compound & space group & case & theory & remark & result \\
\hline
cubic intermetallic W$_{6}$SnPb & No. 200 & 1 + 1 superlattice & DFT-PBEsol & - & energy of formation 0.5 eV per atom \\
tetragonal FeCo$_{2}$Ir$_{2}$ZnGa$_{2}$ & No. 123 & 2 + 2 superlattice & DFT-PBEsol & - & net moment 0.6 μB per atom \\
tetragonal Hf$_{2}$Zr$_{2}$C (hafnium zirconium carbide) & No. 123 & 1 + 1 superlattice & DFT-r2SCAN & - & density 9.457 g/cm³; mean distance to the nearest neighbour 2.472 Å; lattice constant a 4.648 Å; lattice constant c 4.482 Å; mean distance from Zr to its 2 nearest neighbours 2.324 Å; mean distance from Hf to its 2 nearest neighbours 2.735 Å \\
YGe2 & C2/m & - & vdW-DF-cx & - & density of states within about 0.4 eV of the Fermi level 0.446 states/eV per atom \\
orthorhombic Cu$_{4}$Ge$_{2}$Se$_{3}$S$_{3}$ & No. 25 & 2 + 2 superlattice & DFT-r2SCAN & - & energy of formation -0.4 eV per atom \\
trigonal intermetallic Ni$_{3}$Pd$_{3}$Cd$_{2}$ & No. 164 & 2 + 2 superlattice & HSE03 & - & volume 15 Å³ per atom \\
orthorhombic LiBaCaCuO$_{4}$ & No. 47 & 1 + 1 superlattice & BEEF-vdW & doubtful & mean electron mass 1.59 electron masses \\
orthorhombic intermetallic RhPt$_{2}$AlGa & No. 65 & 1 + 1 superlattice & WC & doubtful: it includes the strain energy of another functional's geometry & energy of formation -0.7 eV per atom \\
orthorhombic Sr$_{4}$CdInSi$_{2}$ (strontium cadmium indium silicide) & No. 25 & 1 + 1 superlattice & r²SCAN-L & - & density of states within about 0.4 eV of the Fermi level 0.592 states/eV per atom \\
ZnSnO$_{3}$ (zinc metastannate) & - & free-standing 2D crystal & rev-vdW-DF2 & doubtful & work function 5.7 eV \\
monoclinic Sr$_{2}$Fe$_{2}$Bi$_{2}$N (strontium iron bismuth nitride) & No. 12 & - & PBEsol+DMFT & not the ground state & computed band gap 0.0 eV \\
monoclinic intermetallic Mg$_{4}$Ag$_{6}$InHg & No. 11 & 2 + 2 superlattice & DFT-PBEsol & - & energy of formation -0.2 eV per atom \\